[GGA-PBEsol] Ti3MoN2 (Imm2), (010) surface, 4.2 Å film: density of states within about 0.2 eV of the Fermi energy = 0.941 states/eV per atom
[r²SCAN] FeB-type manganese monoboride: density of states within about 0.2 eV of the Fermi energy = 0.211 states/eV per atom, spin polarisation near the Fermi level = -11.01 %, max. atomic spin moment m_s = 2.213 Bohr magnetons
[r²SCAN+SOC] Nb4CN2 (100) (I-4m2), t_film = 4.4 Å: density of states within about 0.2 eV of the Fermi energy = 0.551 states/eV per atom
[GGA-PBE] platinum palladium silicide (PtPdSi2) (Pmc2_1), (010)-oriented surface, t_film = 18.0 Å: density of states within about 0.2 eV of the Fermi energy = 0.415 states/eV per atom
[vdW-DF2] C40 tantalum disilicide (0001) (P6_422), t_film = 10.9 Å: density of states within about 0.2 eV of the Fermi energy = 0.726 states/eV per atom
[GGA-PBEsol] palladium nickel silicide (PdNiSi2) (Pmn2_1), (100)-oriented surface, t_film = 6.8 Å (remark: doubtful): density of states within about 0.2 eV of the Fermi energy = 0.437 states/eV per atom
[r²SCAN] ReFe3 intermetallic (P6_3/mmc): density of states within about 0.2 eV of the Fermi energy = 0.841 states/eV per atom
[GGA-PBE] VTaC2 (R-3m), (10-10) surface, 4.4 Å film: density of states within about 0.2 eV of the Fermi energy = 0.581 states/eV per atom